Simulation summary

Formula & Symmetry & Case & Theory & Remark & Isotropic ¹⁷⁷Hf hyperfine coupling a [MHz] & Axial ¹⁷⁷Hf hyperfine coupling b (A∥ = a + 2b) [MHz] \\
\hline
monoclinic HfO₂ & P2₁/c & S at the O position next to W at the Hf position (SO–WHf), charge +1, spin 1/2, on the O site with 4 Hf at a mean 2.20 Å, about C1 symmetry, nucleus: Hf with 7 O at 2.05 to 2.24 Å, 3.42 Å from the atom with the most spin & DD-PBE0 on HSE06 geometries & hardly checked against measurements for such a metal; the isotropic part lacks core polarization & 24.0 & 0.94 \\
HfSiO₄ & I4₁/amd & B at the Si position next to F at the O position (BSi–FO), charge +1, spin 1/2, about Cs symmetry, nucleus: Hf with 8 O at 2.10 to 2.31 Å, 4.01 Å from the atom with the most spin & r2SCAN on HSE06 geometries & the isotropic part lacks core polarization & -7.40 & 1.01 \\
HfZrO4 & Pc & Al on Zr's site next to La on Zr's site, polar orthorhombic phase, Hf and Zr in alternate (001) planes, charge -1, spin 1/2, about C1 symmetry, nucleus: Hf with 7 O at 2.05 to 2.30 Å, 2.14 Å from the atom with the most spin & PBEsol on HSE06 geometries & this charge is never the stable one; the isotropic part lacks core polarization & 5.98 & 3.31 \\